DFT results

| crystal | symmetry | case | theory | remark | result |
|---|---|---|---|---|---|
| HfZrCN | P3m1, no. 156 | - | r2SCAN+rVV10 | - | E_f -1.46 eV/atom |
| TiCrC2 | R-3m, no. 166 | +2% uniaxial strain along [11-20] | DFT-PBE | doubtful | D(E) averaged from about 0.2 eV below to about 0.2 eV above EF 0.547 states/eV per atom; mean Fermi velocity ⟨vF⟩ 2.647 10⁵ m/s; total energy per atom referenced to zero strain 5.100 meV/atom; uniaxial stress (tension positive) 8.655 GPa |
| Ta2NbWO8 | C2/m, no. 12 | - | DFT-PBE | - | D(E) averaged from about 0.4 eV below to about 0.4 eV above EF 0.454 states/eV per atom |
| AlBAs2 | R3m, no. 160 | - | DFT-PBE | - | hole conductivity effective mass (directional harmonic mean) 0.199 m_e |
| tetragonal YOCl | P4/nmm | - | DFT-PBE | - | lowest ω_opt(Γ) (< 0 if imaginary) 83.36 cm-1; direction-averaged optical dielectric constant 4.258; long-wavelength index of refraction (isotropic average) 2.063; refractive index difference ne − no -0.073 |
| In2ScAlO6 | Cm, no. 8 | -3% uniaxial strain along [100], other dimensions held | DFT-PBE | - | total energy per atom referenced to zero strain 8.118 meV/atom; uniaxial stress (tension positive) -6.858 GPa |
| RuCo | Pm-3m, no. 221 | - | PW91 | doubtful: it includes the strain energy of another functional's geometry | E − E(Cmmm) -48.67 meV/atom |
| Li4NbO4 | I4/m, no. 87 | at 16 GPa | DFT-PBE | - | D(E) averaged from about 0.2 eV below to about 0.2 eV above EF 0.028 states/eV per atom |